DFT results

Calculations on an O atom (bonded to 1 Ga and 3 Zn at 1.88 to 2.10 Å) in a-Ga-Zn-O (cation ratio Ga:Zn = 1:1) (defect-free, melt-quenched sample 4) with LAK on r²SCAN geometries (remark: such values missed their lab check; a learned potential made the glass) yield an electric quadrupole coupling constant C_Q of the O-17 nucleus of 1.85 MHz. Calculations on an O atom (bonded to 1 In and 2 Ga; 3.51 Å from the defect) at interstitial H (charge -1; as a hydroxyl; nearest metals Ga at 2.2 Å, Ga at 2.4 Å, In at 2.7 Å, In at 3.0 Å and Ga at 3.2 Å) in amorphous In-Ga oxide (In:Ga = 1:5) with HSE06 on r²SCAN geometries (remark: such values missed their lab check; a learned potential made the glass; metals trap two of the electrons, and in HSE06 such forms are almost never as stable as charge +1; includes a lasting rearrangement of the glass) yield an electric quadrupole coupling constant C_Q of the O-17 nucleus of 3.60 MHz. With LAK on r²SCAN geometries, we obtain for an O atom (bonded to 1 Ga and 2 Zn; 3.28 Å from the defect) at an O vacancy (charge 0; the missing O was bonded to 1 In and 3 Zn; nearest metals In at 1.8 Å, Zn at 1.9 Å, Zn at 2.1 Å, Zn at 2.7 Å and Zn at 3.7 Å) in amorphous phase of In-Ga-Zn-O with 5:1:6 cation stoichiometry (remark: such values missed their lab check; a learned potential made the glass) an electric quadrupole coupling constant C_Q of the O-17 nucleus of 4.65 MHz. With LAK on r²SCAN geometries, we obtain for an O atom (bonded to 2 Ga and 1 Zn; to 3 Ga and 1 Zn without the defect; 2.26 Å from the defect) at an O vacancy (charge +2; the missing O was bonded to 1 In, 2 Ga and 1 Zn; nearest metals In at 2.2 Å, Ga at 2.3 Å, Ga at 2.3 Å, Zn at 2.4 Å and Ga at 3.2 Å) in amorphous phase of In-Ga-Zn-O with 1:2:1 cation stoichiometry (remark: such values missed their lab check; a learned potential made the glass; includes a lasting rearrangement of the glass) an electric quadrupole coupling constant C_Q of the O-17 nucleus of 5.00 MHz.